[LAK on r²SCAN geometries] amorphous In-Ga-Zn oxide (In:Ga:Zn = 1:3:2), Zn atom (with a share of the trapped electrons; neighbours O at 1.88, 2.01 and 2.14 Å; nearest metal Ga at 2.44 Å; 1.4 Å from the defect) at an O vacancy (charge 0; the missing O was bonded to 1 Ga and 3 Zn; nearest metals Zn at 1.4 Å, Ga at 1.6 Å, Zn at 2.0 Å, Zn at 2.0 Å and Ga at 3.1 Å) (remark: such values missed their lab check; a learned potential made the glass): nuclear quadrupole coupling constant C_Q of ⁶⁷Zn = 25.8 MHz, EFG asymmetry parameter η = 0.69
[DFT-r2SCAN] H interstitial in amorphous In-Ga-Zn-O (In:Ga:Zn = 2:3:1), charge +1, as a hydroxyl whose O is bonded to Zn at 1.97 Å, In at 2.14 Å, In at 2.55 Å, with the next O 2.01 Å from H (remark: a learned potential made the glass; this method's wavenumbers just missed their lab check): O-H stretching vibration wavenumber without anharmonic correction = 3578 cm-1, R_O-H = 0.974 Å, Bader charge of H = 0.61 e
[DFT-PBEsol] ruthenium aluminide in Pm-3m, cubic, [001]-oriented step edge on the (110) face, unreconstructed, one layer high, from the vicinal (430) surface with terraces 14.7 Å wide, lowest-energy edge termination in PBEsol at midway chemical potentials, whose least coordinated atom is Al with 8 neighbours, with 0.5 more Al atoms per period than the crystal and its terraces would have: decrease in step formation energy per step period upon structural relaxation = 198 meV, number of extra broken bonds per step period relative to the terraces (3.09 Å cutoff) = 2, unit cell length along the step edge = 2.98 Å, height difference between adjacent terraces = 2.11 Å
[ωB97M-V//ωB97X-D3(BJ)] gaseous Ga(iPr)2⁺, cation of: diisopropylgallium: multiplicity of the electronic ground state = 1
[scalar-relativistic r²SCAN] pair of neutral Ga and Hg atoms in vacuum, lowest electronic state found, classical scattering by the repulsive part of the potential, Ga striking Hg at rest, by laboratory energy (remark: not checked against measurements): S_n at 135 eV = 248 eV Å², S_n at 404 eV = 483 eV Å², S_n at 1348 eV = 903 eV Å², S_n at 4043 eV = 1500 eV Å²
[HSE06-D3(BJ)//r²SCAN+rVV10] AgCl (100) surface, reaction Ag* + Cl* → Ag vacancy + AgCl(g) at a top Ag atom (originally bonded to 4 Cl), 1.81 nm² cell (remark: not checked against measurements; the whole slab distorted, so it may not be the real surface): energy cost of releasing the etch product from the surface into the gas phase = 2.92 eV
[PBE0-D3(BJ)//ωB97X-D3(BJ)] gaseous MoO(Me-amd)⁻, triplet, anion of: (N,N'-dimethylacetamidinato)oxomolybdenum (remark: the singlet is spin-contaminated, so the true gap is probably about twice this; a ground state's spin is unsure): ΔE(triplet → singlet) excluding zero-point energy = 0.02 eV
[rev-vdW-DF2//r²SCAN+rVV10] monoclinic HfO2(001) after amination to coverages of 3.8 nm⁻² bridging NH2 and 3.8 nm⁻² bridging OH, reaction aniline → NHPh* + H* (by N-H scission), 1.06 nm² cell (remark: r2SCAN+rVV10 missed its lab check on barriers; the slab has a lower form): activation barrier relative to the adsorbed state = 0.80 eV, transition-state energy relative to the separated reactants = -0.03 eV
[r²SCAN+rVV10] GaN (wurtzite), Mg content 25% and Hf content 25% of cation sites, stress-free, one quasi-random Ga24Mg12Hf12N48 cell: ECN of Ga = 3.9, average bond length l_av of Ga = 1.959 Å, ECN of Mg = 3.9, average bond length l_av of Mg = 2.074 Å, ECN of Hf = 3.9, average bond length l_av of Hf = 2.047 Å
[DFT-PBEsol] pentatungsten trisilicide in I4/mcm, tetragonal, exchange of a host W atom with a neighboring W vacancy, 2.47 Å jump with fractional vector 0, 0, -0.5, from the 4b W site to an equivalent one (remark: not checked against measurements): migration barrier = 2.80 eV
[rev-vdW-DF2] cyclo[C(C(CH2)(CH3))CHCHC(CH3)(O)CHCH] adsorbed on Ru(10-11): closest C(ads)–Ru(surf) contact = 2.13 Å, closest O(ads)–Ru(surf) contact = 2.03 Å, longest C-C bond length in the adsorbate = 1.53 Å, C–O bond length in the adsorbate = 1.46 Å
[r²SCAN+rVV10] adsorbed MoO2Cl2 on bare Mo(110), coverage 0.89 per nm², intact (remark: this method missed its lab check; partly dissociated, with a bond stretched by over 18%; at best metastable, as a reacted form is lower in r2SCAN+rVV10): adsorption energy E_ads (negative = exothermic) = -5.06 eV
[r²SCAN + Boltzmann transport with a constant relaxation time] LiPtAl2 in Fm-3m, cubic, r2SCAN structure (remark: this method missed its lab check on Hall coefficients for a constant mean free path): ordinary low-field Hall coefficient R_H at 295 K (negative for electrons) = 1.79 ×10⁻¹⁰ m³/C
[transition-state theory on rev-vdW-DF2//r²SCAN+rVV10] H-covered AlN(0001) surface with (2×2) periodicity and N adatoms, reaction Al(CH3)3(g) + H* → Al(CH3)2* + CH4(g) (exchange with a surface group; the molecule's C atom bonds to the surface group's H atom, and the rest of the molecule stays on the surface) at a surface N adatom, 1.00 nm² cell (remark: not checked against measurements): log10 of the reaction rate per free site in s⁻¹ from the gas at 1 Torr and 1100 °C = -0.4, log10 of the reaction rate per free site in s⁻¹ from the gas at 1 Torr and 1350 °C = -0.3, log10 of the reaction rate per free site in s⁻¹ from the gas at 1 Torr and 1600 °C = -0.3, log10(k/s⁻¹) from an intermediate at 1100 °C = 7.8, log10(k/s⁻¹) from an intermediate at 1350 °C = 8.5, log10(k/s⁻¹) from an intermediate at 1600 °C = 9.1
[r²SCAN+rVV10//rev-vdW-DF2] dissociation of adsorbed C2H2 into 2 adsorbed CH on Rh(111) at a C precoverage of 4.0 nm⁻², 1.01 nm² cell (remark: not checked against measurements; the slab's lower magnetic state isn't used): reaction energy E_rxn, non-interacting separate adsorbates = -0.24 eV
[DFT-PBEsol] N replacing O in the TiN(001) / a-Ta2O5 / TiN(001) stack with 5.2 O atoms per nm² in excess, 2.0 Å from the electrode's outer plane at interface 1, at a site bonded to 1 Ta + 1 Ti, 8.6×10¹³ per cm² (remark: one site in one model): number of electrons donated to the metal gate by the defect, Bader partitioning = -0.18, Bader charge of the N atom = -1.22 e
[rev-vdW-DF2] CH on C/Ir(111) at an C precoverage of 3.9 atoms/nm², 1.03 nm² cell (remark: the search may have missed a lower arrangement of the layer): closest C(ads)–Ir(surf) contact = 2.01 Å, C–H bond length in the adsorbate = 1.10 Å
[DFT-PBEsol] indium gallium zinc oxide in R3m, rhombohedral, ordered model: on-site IFC of Zn (softest axis) = 10.0 eV/Å², middle eigenvalue of the on-site force-constant matrix of Zn = 10.0 eV/Å², maximum principal value of the onsite force-constant tensor Φ_ii of the zinc atom = 10.7 eV/Å²
[DFT-HSE06] wurtzite ZnS with 25% Cd on the cation sublattice, stress-free, one quasi-random Zn36Cd12S48 cell (remark: not checked against measurements): cell parameter a = 3.916 Å, c = 6.398 Å
[r²SCAN on r²SCAN+rVV10 geometries] SiO2 (amorphous, Si:OH = 6:1, model formula Si36O75H6), reaction Si-OH + H2O → Si-OH + H2O of one molecule with one Si-OH bond, at one 1.61 Å bond picked for a low transition state, with the attacked Si bonded to 4 O, and the leaving O to 1 H and 1 Si at an angle of 120° to the bond (remark: the same calculation in r2SCAN+rVV10 missed its lab check on reaction energies; the glass is a bond-switching model; an exchange, so it measures only a rearrangement of the glass): ΔE_r (free gas + empty glass → reacted glass + free gaseous byproduct, < 0 if favorable) = 0.00 eV
[DFT-HSE06] alpha-quartz SiO2 in P3221, F on O's site next to interstitial H, charge -1, spin 1/2, about C1 symmetry, nucleus: O with 2 Si at 1.59 to 1.68 Å, 3.62 Å from the atom with the most spin (remark: this charge is never the stable one): oxygen-17 hyperfine interaction tensor eigenvalue closest to zero = -10.2 MHz, ¹⁷O HFC principal value A_ii (second largest in magnitude) = -10.4 MHz, ¹⁷O principal hyperfine coupling constant (largest in magnitude) = -18.7 MHz, core-polarization contribution to the ¹⁷O isotropic hyperfine coupling constant = 1.92 MHz
[HSE06 on r²SCAN+rVV10 geometries] unsupported 6-cation-layer ZrO2 (010) slab cleaved from the monoclinic P21/c phase, with 2 × (O replaced by NH) on each face per 27 Å² cell (remark: this method missed its lab check; sensitive to the arrangement of H; the k-mesh can miss a band edge): bulk-referenced ionization potential (average of the two surfaces) = 6.59 eV
[DFT-HSE06] oxygen vacancy in 2:1:1 amorphous In-Ga-Zn oxide (In:Ga:Zn cation ratio), 171-atom sample no. 2 (remark: a learned potential made the glass; not checked against measurements; the RPA puts such levels lower in energy; corrected for the glass's own relaxation): CTL (+2/0) depth from the CBM, most stable site at each charge = -0.35 eV
[rev-vdW-DF2] SiBr4 in the solid state, molecular crystal, space group P21/c, 4 formula units per primitive cell (remark: this method missed its lab check on differences between like compounds; probably too high, as the crystal has no thermal expansion or disorder): Δ_subS at 298 K and 1 bar = 157 J/(mol K)
[PBE0-D3(BJ)] gaseous [ZnMeEt]2: molecular dipole = 0.11 D, E_HOMO = -6.89 eV, theoretical ε_LUMO − ε_HOMO = 6.39 eV, ZPE = 525.8 kJ/mol, S° at T = 298 K = 524 J/(mol K), harmonic frequency of the strongest IR band = 3025 cm-1
[binary-encounter-Bethe (BEB) theory on Hartree-Fock orbitals with an ωB97M-V threshold] gaseous SF3Br, name: bromotrifluorosulfur (remark: not checked against measurements): ⟨σ_ion v⟩ for Maxwellian electrons at kT_e = 2 eV = 9.5e-17 m³/s, ⟨σ_ion v⟩ for Maxwellian electrons at kT_e = 3 eV = 9.7e-16 m³/s, ⟨σ_ion v⟩ for Maxwellian electrons at kT_e = 5 eV = 7.7e-15 m³/s, ⟨σ_ion v⟩ for Maxwellian electrons at kT_e = 10 eV = 4.7e-14 m³/s
[r²SCAN+rVV10] clean Si(001)-(2×1) surface, band of the wag of SiH2 bonded to C and Ge (mixed with the rock of CH3 bonded to Si; one mode per cell) at the reacting site after the step SiH3CH3(g) → SiH2CH3* + H* (at neighbouring atoms of two dimers in one row (bare Ge and bare Ge)), 2.4 nm² cell (remark: not checked against measurements; this method's intensities are noisy on Si and Ge, and weak ones by twofold or more; the product may have lower forms): IR intensity per cell from the dynamic dipole normal to the surface = 3.3 km/mol
[LC-ωPBE-D3(BJ)/SMD//B3LYP-D4] aqueous cleavage of the Si-O bond of Si(OSi(OH)3)2F-OSi(OH)3 (a cluster model of SiO2) by HF, 3 further explicit waters, etchant at 1 mol/L, associative path (remark: this method missed its lab check): Gibbs energy of activation at 25 °C taken as the largest increase from the reactants or any preceding minimum = 55.3 kJ/mol, base-10 logarithm of the per-bond Eyring rate in s⁻¹ at 25 °C and an etchant concentration of 1 mol L⁻¹ = 3.1
[B3LYP-D4/C-PCM] first transition state for Hf–O bond cleavage in Hf(OH)2F-OHf(OH)3 (HfO2 cluster model) by H3PO4 in water, 3 further explicit waters, etchant at 1 mol/L, a path on which the metal first binds the new group; at this point: Hf-O forms: distance between the central Hf and the leaving O = 2.194 Å, abs(ν_imag) = 75 cm-1, incipient Hf–O bond length = 2.898 Å, angle between the incoming and leaving groups at the reaction center = 59 °
[PBE0-D3(BJ)//ωB97X-D3(BJ)] gaseous C2F5COF, name: pentafluoropropionyl fluoride (remark: not checked against measurements): vertical detachment energy of the anion = 1.99 eV
[ωB97M-V//ωB97X-D3(BJ)] gas-phase reaction Fe(PF3)2⁻ → Fe(PF3)⁻ + PF3 (remark: not checked against measurements): D(0 K) = 1.39 eV
[RPBE-D3//r²SCAN+rVV10] HCl on amorphous Al2O3 with 7.2 OH/nm², coverage 0.90 per nm², intact (remark: not checked against measurements; one small patch, and a learned potential made the glass; the surface is metastable, as it has a lower form; at best metastable, as a reacted form is lower in r2SCAN+rVV10): adsorption energy E_ads (negative = exothermic) = -0.50 eV